First-principles data

## 4H-SiC, Zn_C center, 4H polytype, hexagonal (h) C site, charge +1, 3 unpaired electrons, no free-carrier scattering, 1e20 defects/cm³
HSE06 (partly with r2SCAN force constants) + T-matrix and Boltzmann transport results
remark: the same calculation in r2SCAN missed its lab check on dopants that give free carriers; the defect's scattering is probably a little low; leaves out scattering by the defect's spin or reorientation; from a small supercell, whose images affect the defect strongly
in-plane (⊥ c) lattice thermal conductivity at 300 K: 182 W/(m K)
lattice thermal conductivity along the c axis at 300 K: 160 W/(m K)